Computed values

RbMgBO₃ [P6₃/mmc, no. 194], substitutional silicon impurity at the boron site, 1 in 6 | TPSS | total spin moment m_s of the cell 1 μB | largest atomic spin magnetic moment 0.237 μB
(0001) intermetallic Mo₃Sn surface [P6₃/mmc, no. 194], 7.0 Å film | PW91 | computed band gap 0.00 eV
Ge₅Si₃ [R3m, no. 160], neutral interstitial silicon, 32-atom cell | mBJ | computed maximum gap around the Fermi energy 0.293 eV | computed HOMO-LUMO energy gap ΔE_HL 0.000 eV
intermetallic ZnAl₆ [R3̄m, no. 166], substitutional gallium impurity at the aluminum site (site 1 of 3), 1 in 24 | PET-OMat-S (machine-learned potential) | substitution energy 0.12 eV
NbBSi₂ [R3m, no. 160] | GGA-PBEsol | cell parameter a 3.119 Å | c lattice constant 19.41 Å | density ρ 4.870 g/cm³ | mean nearest-neighbour distance 2.288 Å | min. internuclear distance 2.110 Å
WMoO6 [P4mm] | optB88-vdW | computed HOMO-LUMO energy gap ΔE_HL 0.060 eV
NbMo2 [P-3m1] | PET-OMAD-S (machine-learned potential) | average volume per atom 16.0 Å^3/atom
Si₃C [P4̄m2, no. 115], substitutional phosphorus impurity at the silicon site (next to 2 C), 16.7% P | GGA-PBE | c lattice constant 4.864 Å | doped-site bond distance d_avg, averaged over the 2 nearest neighbours 1.985 Å | volumetric strain based on volume per atom -0.605 %
(001) intermetallic Be₃Cu surface [C2/m, no. 12], 6.4 Å film | DFT-LDA | electron work function 4.38 eV
copper aluminum chromium sulfide CuAlCr₄S₈ [I4̄m2, no. 119], neutral copper-on-sulfur antisite (next to 1 Al and 3 Cr), 28-atom cell, from the pure elements | GGA-PBE | formation enthalpy 3.70 eV
BiYO₂Te [I4mm, no. 107], neutral interstitial yttrium, 25-atom cell, from the pure elements | GGA-PBE (remark: doubtful: it includes the strain energy of another functional's geometry) | formation enthalpy 1.59 eV
(100) SnSi₂Ge₃ surface [I4̄m2, no. 119], 8.1 Å film, hydrogen-capped | PET-OMat-S (machine-learned potential) | surface formation energy with respect to the bulk and H₂ molecules 0.181 J/m^2
In4GaSb2As3 [Cm] | DFT-LDA | average volume per atom 28.8 Å^3/atom
magnesium cadmium sulfide Mg₄CdS₅ [I4̄m2, no. 119], (100) slab, 8.1 Å film | r²SCAN+rVV10 | computed min. direct gap 3.132 eV
chromium monoboride (CrB) [Cmcm, no. 63], substitutional copper impurity at the chromium site, 1 in 12 | r2SCAN meta-GGA | cell parameter a 2.922 Å | cell length b 7.772 Å | c lattice constant 2.908 Å | doped-site bond distance d_avg, averaged over the 7 nearest neighbours 2.199 Å | volumetric strain based on volume per atom 0.547 %
(111) intermetallic GdPt₃ surface [Pm3̄m, no. 221], 11.8 Å film | GGA-PBE | net magnetization 1.77 μB per atom
Ge₃Sn₂SiN₈ [Pm, no. 6] | GGA-PBEsol | electron band mass 0.23 m_0
molybdenum indium telluride Mo₃InTe₃ [P6₃/m, no. 176], (0001) slab, 6.9 Å film | r2SCAN meta-GGA | electron work function 4.52 eV
(112̄0) wurtzite zinc monosulfide surface, 5.7 Å film | PBE+D4 | ionisation energy 6.19 eV [lab value: ZnS (phase not stated): ionisation energy 7.5 eV (photothreshold)]
(112̄0) CuPt-ordered Ga₂AsSb surface [R3m, no. 160], 4.2 Å film | GGA-PBEsol | computed band gap 1.20 eV [lab value: bulk GaAs0.5Sb0.5 (alloy, F-43m): band gap 0.81 eV]
zirconium silver zinc carbide ZrAgZnC₂ [I4̄m2, no. 119], (100) slab, 8.1 Å film | r²SCAN+D3(BJ)-ATM | E_surf 0.85 J/m^2
wurtzite AlSb [P63mc], (10-10) surface, 7.5 Å film | GGA-PBEsol | EA 3.91 eV [lab value: AlSb (zincblende, F-43m): electron affinity 3.6 eV (300 K)]
(112̄0) InAlAsSb surface [R3m, no. 160], 6.5 Å film | GGA-PBEsol | E_surf 0.51 J/m^2
titanium(III) nitride (TiN), substitutional niobium impurity at the titanium site, 12.5% Nb | r2SCAN meta-GGA | cell parameter a 4.264 Å | doped-site bond distance d_avg, averaged over the 6 nearest neighbours 2.165 Å | volumetric strain based on volume per atom 1.691 %
intermetallic NbRuAl₂ [I4̄m2, no. 119], substitutional platinum impurity at the ruthenium site, 1 in 8 | PET-OMat-S (machine-learned potential) | substitution energy -0.68 eV
MgTa2O6 [P42/mnm], (001) surface, 4.6 Å film | PET-OMAD-S (machine-learned potential) | E_surf 2.83 J/m^2
Al4SbAs3 [P-43m] | revPBE+D3(BJ) | computed band gap 0.78 eV
Nb2CoCuSn2 [P3m1], (11-20) surface, 6.5 Å film | GGA-PBE | mean density of states in a window of roughly ±0.2 eV centred on E_F 0.778 states/eV per atom
MgAl2S4 [Fd-3m], neutral Al-on-Mg antisite, 28-atom cell, from the pure elements | PBE+D3(BJ) (remark: doubtful: it includes the strain energy of another functional's geometry) | formation enthalpy 1.96 eV
Si₄GeSn₃ [P2, no. 3], substitutional bismuth impurity at the silicon site (site 1 of 3), 25% Bi | r2SCAN meta-GGA | mean density of states in a window of roughly ±0.4 eV centred on E_F 0.175 states/eV per atom
(111) L12 HfRh₃ surface, 11.2 Å film | PET-OMat-S (machine-learned potential) | E_surf 1.94 J/m^2
ZrRuN2 [R-3m], (11-20) surface, 8.3 Å film | GGA-PBE | E_surf 2.75 J/m^2